Computed values

DD-RSH-CAM gives cubic spinel cadmium indium oxide (+1.2% biaxial strain in the (111) plane) a computed direct band gap of 3.656 eV.
HSEsol predicts that tetragonal TiVGe [No. 139] (+1% uniaxial strain along [100], other dimensions held) has a computed band-gap energy of 0.00 eV.
SevenNet-0 (machine-learned potential) predicts that cubic IrPd3 [No. 221] has a v_L (polycrystal) of 4.364 km s⁻¹, a shear sound speed (polycrystalline) of 1.990 km s⁻¹ and a Debye temperature (elastic) of 269.6 K.
WC gives KNa4CuO2Se [P4/mmm] an average electron effective mass of 0.55 mₑ.
hybrid DFT (HSE06) predicts that In3Al2P2Sb3 [R3m] (-3% biaxial strain in the (0001) plane) has a computed direct band gap of 0.282 eV.
hybrid DFT (HSE06) predicts that rhombohedral GdAuF6 [No. 148] (remark: doubtful: the cells may be in different spin or electronic states, so their differences needn't come from the stated change) has a lowest zone-center optical phonon frequency (negative if imaginary) of 49.26 1/cm.
LMBJ gives monoclinic ScAgSe2 [No. 12] a computed band-gap energy of 1.73 eV.
PET-MAD-S 1.6 (machine-learned potential) gives cubic SrPd4Ag [No. 216] a Voigt–Reuss–Hill shear modulus of 33.28 GPa, a Young's modulus (Voigt–Reuss–Hill average) of 90.26 GPa, an elastic constant C11 of 140.9 GPa, an elastic constant C12 of 86.22 GPa, an elastic constant C44 of 37.96 GPa and a Poisson's ratio (Voigt–Reuss–Hill average) of 0.356.
DFT-PBEsol predicts that CoNi3Ag2 [P2/m] (on the lattice of CoNi3Cu2) has a mean density of states in a window of roughly ±0.2 eV centred on E_F of 1.004 states/eV per atom, a spin polarisation in the vicinity of the Fermi level of -65.35 % and a largest atomic spin magnetic moment of 1.571 μ_B.
AM05 gives Be3Zn2Se5 [R3m] (on the lattice of Be3Zn2S5) a computed band-gap energy of 1.57 eV.
DFT-PBEsol predicts that cubic CaCd3F8 [No. 221] has an E_form of -2.62 eV atom⁻¹.
rSCAN predicts that monoclinic Ba4Zn2Bi3P [No. 8] has a computed direct band gap of 0.650 eV.
DFT-PBEsol predicts that triclinic SrAgBr6 [No. 2] has a computed band-gap energy of 0.00 eV.
hybrid DFT (HSE06) predicts that rhombohedral ordered In0.5Al2.5N2As [No. 146] (+0.8% biaxial strain in the (0001) plane) has a computed band-gap energy of 1.49 eV.
DFT (r2SCAN) gives tetragonal Cs2CoClF5 [No. 107] (remark: doubtful: the run may have ended in a false, metastable or unconverged electronic or spin state) a magnetization M of 0.56 μB/atom.
DFT-PBEsol predicts that K2CdZnF6 [Fm-3m] has a V/N of 15.0 Å3/atom.